Mn₂Fe₅Al in I4/mmm, no. 139 by HSE12 (remark: doubtful: it relaxed to a cell whose proportions differ from the given one's by over 8%) -> volume 14.4 Å³ per atom
Pb₄S₂SeTe in P3m1, no. 156 by PBEsol (remark: without LO-TO splitting) -> highest zone-center phonon frequency 195 cm⁻¹
S (sulfur) in P2₁/c, no. 14, ε_biax = -1% in the (010) plane by GW (G0W0 from PBEsol) -> computed smallest direct gap 3.502 eV
Ta₂Ag₉Ni in P4/mmm, no. 123 by SevenNet-0 (machine-learned potential) (remark: doubtful: it relaxed to a cell whose proportions differ from the given one's by over 8%; without LO-TO splitting) -> highest zone-center phonon frequency 168 cm⁻¹
Mo3Fe in Pm-3n by PET-OMat-S (machine-learned potential) -> longitudinal speed of sound in a polycrystal 5.771 km/s, transverse speed of sound in a polycrystal 3.172 km/s, elastic Debye temperature 430.6 K
AuRhO₂ in P6₃/mmc, no. 194 by LDA -> formation energy -0.73 eV per atom
Ta2NbW8 in C2/m, at 6 GPa by PET-OMat-S (machine-learned potential) -> volume 16.3 Å³ per atom
ScMn₂B₆ in Immm, no. 71, without spin polarization by WC -> computed band gap 0.00 eV
KAuSe2 in P4/mbm by HSE06 -> computed band gap 1.67 eV
AgSbSn in R-3m by LDA -> volume 24.5 Å³ per atom
CsK₂F₃ in P3̄m1, no. 164 by PBEsol -> computed band gap 5.89 eV
AgGaTe₂ (silver gallium telluride) in I4̄2d, no. 122, +1% axial strain along [110] at fixed cross-section by r2SCAN -> mean electron effective mass 0.07 electron masses
TaW₂Sn in Ama2, no. 40 by AM05 (remark: doubtful: it includes the strain energy of another functional's geometry) -> formation energy 0.12 eV per atom
Al₂InAs₃ in Cmc2₁, no. 36, ε_[001] = +0.75%, uniaxial by sX-LDA -> computed band gap 1.55 eV
BaSrZn₄O₆ in C2/m, no. 12 by evGW0@PBEsol -> computed band gap 2.92 eV
AgAlTiS4 in C2 by HSE06 -> computed smallest direct gap 2.166 eV